First-principles data

| compound | space group | system | method | remark | result |
|---|---|---|---|---|---|
| Pb4GeSn3 | Cmm2 | +1.2% uniaxial strain along [001] | r2SCAN+SOC | - | near-Fermi-level density of states (DOS, window half-width ≈ 0.2 eV) 0.145 states/eV per atom; energy relative to the unstrained structure 0.483 meV per atom; longitudinal stress in uniaxial tension (+) or compression (−) 0.362 GPa |
| Co7Ag | Fm-3m | - | DFT-r2SCAN | - | near-Fermi-level density of states (DOS, window half-width ≈ 0.2 eV) 0.931 states/eV per atom; spin polarization P close to the Fermi level -68.24 %; max. atomic spin moment m<sub>s</sub> 1.966 μB |
| SiGe<sub>4</sub>C | P3m1 | under uniaxial strain of +2.25% in the [1-100] direction, other dimensions fixed | OFR2 | - | near-Fermi-level density of states (DOS, window half-width ≈ 0.2 eV) 0.079 states/eV per atom |
| NiPtAl2 | I-4m2 | - | DFT-HSE06 | - | near-Fermi-level density of states (DOS, window half-width ≈ 0.2 eV) 0.177 states/eV per atom; average Fermi velocity 10.05 10⁵ m/s |
| NiZn3 | I4/mmm | on the lattice of NiAu3 | DFT (LDA) | - | near-Fermi-level density of states (DOS, window half-width ≈ 0.2 eV) 0.411 states/eV per atom; average Fermi velocity 7.532 10⁵ m/s; max. atomic spin moment m<sub>s</sub> 0.000 μB |
| Ti<sub>2</sub>MoAl<sub>5</sub> intermetallic | Pmm2 | - | MS-B86bl | - | near-Fermi-level density of states (DOS, window half-width ≈ 0.2 eV) 0.548 states/eV per atom |
| Y<sub>2</sub>PdN<sub>2</sub> (yttrium palladium nitride) | I4/mmm | - | AM05 | - | near-Fermi-level density of states (DOS, window half-width ≈ 0.2 eV) 0.075 states/eV per atom |
| SrLa<sub>2</sub>Ag intermetallic | P4mm | - | HSE03 | - | near-Fermi-level density of states (DOS, window half-width ≈ 0.2 eV) 1.096 states/eV per atom |
| Ag<sub>2</sub>Al intermetallic | P2<sub>1</sub>/m | - | DFT-r2SCAN | - | near-Fermi-level density of states (DOS, window half-width ≈ 0.2 eV) 0.256 states/eV per atom |
| rammelsbergite (NiAs2) | Pnnm | - | DFT-r2SCAN | - | near-Fermi-level density of states (DOS, window half-width ≈ 0.2 eV) 0.377 states/eV per atom; Voigt–Reuss–Hill shear modulus 65.59 GPa; Young's modulus (Voigt–Reuss–Hill average) 167.4 GPa; VRH Poisson's ratio 0.276; longitudinal sound speed in the polycrystalline material 5.460 km/s; isotropic aggregate V<sub>S</sub> 3.038 km/s |
| Y2CoRu3P4 | C222 | +2% biaxial strain in the (001) plane, other dimensions held | r2SCAN+SOC | - | near-Fermi-level density of states (DOS, window half-width ≈ 0.2 eV) 0.518 states/eV per atom |
| ordered Ta<sub>0.5</sub>Nb<sub>0.5</sub>W<sub>3</sub> | P4/mmm | - | mBEEF | doubtful: the k-mesh, or the interpolation on it, may be too coarse | near-Fermi-level density of states (DOS, window half-width ≈ 0.2 eV) 0.366 states/eV per atom |